Calculations on D023-ZrGa₃ (100) (4.0 Å film) with DFT (PBE) yield a surface energy σ of 1.26 J/m².
With DFT (PBE), we obtain for a (112̄0)-oriented surface of LaYO₃ (lanthanum yttrium oxide) [P3m1] (7.6 Å film) (remark: doubtful: it includes the strain energy of another functional's geometry) a surface energy σ of 1.01 J/m².
Calculations on ilmenite CdSnO₃ (0001) (20.0 Å film) with DFT (LDA) (remark: doubtful: it includes the strain energy of another functional's geometry) yield a surface energy σ of 0.73 J/m².
With PET-OMat-S (machine-learned potential), we obtain for SiO₂ (100) [Pna2₁] (5.1 Å film) a surface energy σ of 0.68 J/m². In experiments on SiO2 (phase not stated), the mean surface energy is 0.287 J/m² (surface free energy in vacuo).
With SevenNet-l3i5 (machine-learned potential), we obtain for C₃Si (112̄0) [R3m] (7.1 Å film) a surface energy σ of 1.00 J/m².
Calculations on cubic AlSb (110) (6.6 Å film) with rVV10 yield a surface energy σ of 0.71 J/m².
With DFT (LDA), we obtain for a (100)-oriented surface of HfZrN (hafnium zirconium nitride) [Pmn2₁] (4.9 Å film) (remark: doubtful: it includes the strain energy of another functional's geometry) a surface energy σ of 2.67 J/m².
With DFT (PBE), we obtain for ordered MgSe₀.₂₅Te₀.₇₅ (010) [Cm] (9.0 Å film) a surface energy σ of 0.29 J/m².